compound	symmetry	case	method	remark	result
C₄H₅BrClN₃	P1̄	pressurized to 1.5 GPa	HSE06+D3(BJ)	doubtful	effective mass of electrons 3.42 m_e
double perovskite Ba₂ZnWO₆	-	-	PBEsol	-	computed minimum direct energy gap 3.109 eV
BaPbAl₄S₈	P422	(100) biaxial strain, ε = +3%	HSE06	-	mean atomic volume 25.4 Å3/atom
CaSnS₂	P4/nmm	initially P21/m	vdW-DF-cx	-	arithmetic mean of the Voigt and Reuss shear moduli 33.06 GPa; aggregate Young's modulus Y (VRH) 83.32 GPa; C11 107.3 GPa; C12 52.76 GPa; C13 16.48 GPa
MoPd5Te	P4/mmm	on the lattice of CrPd5Te	HSE06	-	computed electronic band gap 0.00 eV
Ca2Rh3Zn	R-3m	-1% uniaxial strain along [0001]	r2SCAN	-	density of electronic states g(E) within roughly 0.2 eV on either side of the Fermi level 0.727 states/eV per atom; strain energy 0.900 meV/atom; stress along the uniaxial loading direction (positive for tension) -1.645 GPa
Sn₅Se₇	P3̄m1	-	rev-vdW-DF2	-	density of electronic states g(E) within roughly 0.4 eV on either side of the Fermi level 0.466 states/eV per atom
ScMnFe₂C	P4/mmm	-	HSE06	-	density of electronic states g(E) within roughly 0.2 eV on either side of the Fermi level 0.337 states/eV per atom; spin polarisation near the Fermi level -9.25 %; maximum site-projected spin moment 3.121 Bohr magnetons